Computed values

compound; symmetry; functional; computed band gap Eg [eV]
tetragonal Zn2GaB3S8; No. 81; HSE06; 3.83
rhombohedral La4GeTeS2Br2; No. 160; HSE06; 0.86